Simulation summary

HSE06 run on ZnAu2Ti (space group I4/mmm, no. 139), using the TiPd2Zn cell parameters finished: D(E) averaged from about 0.2 eV below to about 0.2 eV above E_F = 0.489 states/eV per atom, average electron speed at the Fermi level = 4.270 10⁵ m/s
WC run on AlInZr2C (space group P4/mmm, no. 123) finished: D(E) averaged from about 0.2 eV below to about 0.2 eV above E_F = 0.656 states/eV per atom
HSE06 run on Sc2MgC (space group R-3m, no. 166) finished: D(E) averaged from about 0.2 eV below to about 0.2 eV above E_F = 0.514 states/eV per atom, average electron speed at the Fermi level = 2.970 10⁵ m/s, polycrystalline shear modulus in the Voigt-Reuss-Hill approximation = 43.98 GPa, E_VRH = 108.8 GPa, elastic modulus C11 = 172.0 GPa, elastic modulus C12 = 46.84 GPa
rev-vdW-DF2 run on NiPdIn2 (space group P4/mmm, no. 123), [001]–[100] shear strain: +4.5% finished: D(E) averaged from about 0.2 eV below to about 0.2 eV above E_F = 0.415 states/eV per atom, average electron speed at the Fermi level = 7.691 10⁵ m/s, energy relative to the unstrained structure = 5.642 meV/atom, shear stress component = 2.487 GPa
LDA run on GaPd6Nb (space group P4/mmm, no. 123) finished: D(E) averaged from about 0.2 eV below to about 0.2 eV above E_F = 0.203 states/eV per atom
r²SCAN-L run on Mo4Si2CN (space group P-3m1, no. 164) finished: D(E) averaged from about 0.2 eV below to about 0.2 eV above E_F = 0.822 states/eV per atom
LDA run on V3S2Se4 (space group P-3m1, no. 164) finished: D(E) averaged from about 0.2 eV below to about 0.2 eV above E_F = 0.728 states/eV per atom, spin polarisation in the vicinity of the Fermi level = 4.13 %, largest on-site spin moment = 0.554 Bohr magnetons
r²SCAN run on LaCaSi2 (space group Amm2, no. 38) finished: D(E) averaged from about 0.2 eV below to about 0.2 eV above E_F = 0.610 states/eV per atom, average electron speed at the Fermi level = 3.102 10⁵ m/s, direction-averaged ω_p = 2.835 eV, ρ_0λ averaged over transport directions = 21.73 10⁻¹⁶ Ω m²
SCAN run on ZrIr2SSe5 (space group Cm) finished: D(E) averaged from about 0.2 eV below to about 0.2 eV above E_F = 0.470 states/eV per atom
HSE06 run on Nb, -1.5% uniaxial strain parallel to [001] finished: D(E) averaged from about 0.2 eV below to about 0.2 eV above E_F = 1.242 states/eV per atom, average electron speed at the Fermi level = 6.731 10⁵ m/s
r²SCAN run on SrAu2Si2 (space group I4/mmm) finished: D(E) averaged from about 0.2 eV below to about 0.2 eV above E_F = 0.292 states/eV per atom, direction-averaged ω_p = 5.647 eV, in-plane Drude plasma frequency = 5.379 eV, bare c-axis plasma frequency ω_p,c = 6.147 eV, ρ_0λ averaged over transport directions = 14.40 10⁻¹⁶ Ω m², basal-plane resistivity scaling figure of merit (ρ_0λ) = 15.85 10⁻¹⁶ Ω m²
HSE06 run on Y2LaNC2 (space group P-3m1, no. 164), (0001) in-plane biaxial strain of -2% finished: D(E) averaged from about 0.2 eV below to about 0.2 eV above E_F = 0.815 states/eV per atom, energy relative to the unstrained structure = 10.72 meV/atom, average of the two in-plane principal stresses (tension taken as positive) = -5.059 GPa
r²SCAN+SOC run on Al3Sc2La (space group P4/mmm, no. 123) finished: D(E) averaged from about 0.2 eV below to about 0.2 eV above E_F = 0.487 states/eV per atom
r²SCAN+rVV10 run on CoSnSi (space group F-43m), on the lattice of CoAlSi finished: D(E) averaged from about 0.2 eV below to about 0.2 eV above E_F = 0.319 states/eV per atom, average electron speed at the Fermi level = 8.293 10⁵ m/s, largest on-site spin moment = 0.000 Bohr magnetons, direction-averaged ω_p = 6.640 eV, ρ_0λ averaged over transport directions = 9.550 10⁻¹⁶ Ω m²
r²SCAN run on Zr4Si2CN (space group P-3m1, no. 164), (0001) in-plane biaxial strain of -1.5% finished: D(E) averaged from about 0.2 eV below to about 0.2 eV above E_F = 0.333 states/eV per atom, energy relative to the unstrained structure = 5.741 meV/atom, average of the two in-plane principal stresses (tension taken as positive) = -3.999 GPa
HSE12 run on Zn7P (space group Fm-3m, no. 225), using the Cu7P cell parameters finished: D(E) averaged from about 0.2 eV below to about 0.2 eV above E_F = 0.220 states/eV per atom
r²SCAN+SOC run on orthorhombic PtSi (space group Pnma) finished: D(E) averaged from about 0.2 eV below to about 0.2 eV above E_F = 0.232 states/eV per atom
TM run on CuAg2AsTe4 (space group I-4, no. 82), (110) in-plane biaxial strain of -1% finished: D(E) averaged from about 0.2 eV below to about 0.2 eV above E_F = 0.241 states/eV per atom
rev-vdW-DF2 run on SnPt2Rh (space group P4/mmm, no. 123), +2.4% uniaxial strain parallel to [110] finished: D(E) averaged from about 0.2 eV below to about 0.2 eV above E_F = 0.630 states/eV per atom, average electron speed at the Fermi level = 2.890 10⁵ m/s
rSCAN run on AuV (space group P4/nmm, no. 129), at p = 8 GPa finished: D(E) averaged from about 0.2 eV below to about 0.2 eV above E_F = 0.559 states/eV per atom, average electron speed at the Fermi level = 3.952 10⁵ m/s, spin polarisation in the vicinity of the Fermi level = 26.86 %, largest on-site spin moment = 0.843 Bohr magnetons
PBEsol+SOC run on CuCaF6 (space group R-3, no. 148) (remark: doubtful: the average over energy may be far from the value at the Fermi level itself, and can even change the other way) finished: D(E) averaged from about 0.2 eV below to about 0.2 eV above E_F = 0.651 states/eV per atom
LDA+SOC run on Hf2S2SeTe (space group P3m1, no. 156) finished: D(E) averaged from about 0.2 eV below to about 0.2 eV above E_F = 0.222 states/eV per atom
PBEsol run on YAg2Al (space group P63/mmc) finished: D(E) averaged from about 0.2 eV below to about 0.2 eV above E_F = 0.555 states/eV per atom
vdW-DF2 run on LaYSbO2 (space group I4mm) finished: D(E) averaged from about 0.2 eV below to about 0.2 eV above E_F = 0.181 states/eV per atom
LDA+U run on RhBaSiO6 (space group P312, no. 149) finished: D(E) averaged from about 0.2 eV below to about 0.2 eV above E_F = 0.691 states/eV per atom, spin polarisation in the vicinity of the Fermi level = 13.34 %, largest on-site spin moment = 0.455 Bohr magnetons
r²SCAN run on YVOSe2 (space group C2/m), at 10 GPa finished: D(E) averaged from about 0.2 eV below to about 0.2 eV above E_F = 0.108 states/eV per atom, spin polarisation in the vicinity of the Fermi level = 82.14 %, largest on-site spin moment = 1.869 Bohr magnetons
r²SCAN+D3(BJ) run on CrIrTe (space group Cmcm), +1.2% shear strain between [010] and [001] finished: D(E) averaged from about 0.2 eV below to about 0.2 eV above E_F = 0.351 states/eV per atom, energy relative to the unstrained structure = 0.282 meV/atom, shear stress component = 0.379 GPa
HSE12 run on AlCoRu (space group Cmcm, no. 63), (001) in-plane biaxial strain of -1.6% finished: D(E) averaged from about 0.2 eV below to about 0.2 eV above E_F = 0.250 states/eV per atom, spin polarisation in the vicinity of the Fermi level = -7.19 %, largest on-site spin moment = 2.300 Bohr magnetons, energy relative to the unstrained structure = 8.339 meV/atom, average of the two in-plane principal stresses (tension taken as positive) = -6.575 GPa
optB88-vdW run on B11 TiAg (space group P4/nmm), +1.2% shear strain between [100] and [001] finished: D(E) averaged from about 0.2 eV below to about 0.2 eV above E_F = 0.520 states/eV per atom, average electron speed at the Fermi level = 3.673 10⁵ m/s, energy relative to the unstrained structure = 0.404 meV/atom, shear stress component = 0.639 GPa
HSE06 run on GaAg2CaS4 (space group I-42m, no. 121), using the SrAg2GaS4 cell parameters finished: D(E) averaged from about 0.2 eV below to about 0.2 eV above E_F = 0.303 states/eV per atom
r²SCAN+rVV10 run on MnNi2Co (space group R-3m, no. 166) finished: D(E) averaged from about 0.2 eV below to about 0.2 eV above E_F = 0.941 states/eV per atom, average electron speed at the Fermi level = 3.128 10⁵ m/s, spin polarisation in the vicinity of the Fermi level = -68.22 %, largest on-site spin moment = 3.542 Bohr magnetons
TM run on alpha-Ti (space group P63/mmc, no. 194), under uniaxial strain of +1% in the [11-20] direction, other dimensions fixed finished: D(E) averaged from about 0.2 eV below to about 0.2 eV above E_F = 1.044 states/eV per atom, average electron speed at the Fermi level = 2.849 10⁵ m/s, energy relative to the unstrained structure = 0.349 meV/atom, uniaxial stress (tension positive) = 1.939 GPa